{"formula": "Al2O3 (aluminum oxide)", "case": "O PKA, corundum structure, bonded to 4 Al, 190-atom cell at 0 K, kicked along [-0.2 -0.8 1 -0.17], 61° from pointing at a bonded neighbour, on a line that passes 0.9 Å from the Al atom 3.1 Å ahead, one trajectory after a recoil of 24.8 eV", "xc": "r²SCAN molecular dynamics", "distance between the recoiling atom and its original site 2.62 fs into the recoil [Å]": 0.45, "distance between the recoiling atom and its original site 3.97 fs into the recoil [Å]": 0.67, "distance between the recoiling atom and its original site 6.12 fs into the recoil [Å]": 1.00, "distance between the recoiling atom and its original site 8.5 fs into the recoil [Å]": 1.33, "distance between the recoiling atom and its original site 12.48 fs into the recoil [Å]": 1.76, "distance between the recoiling atom and its original site 18.43 fs into the recoil [Å]": 2.15}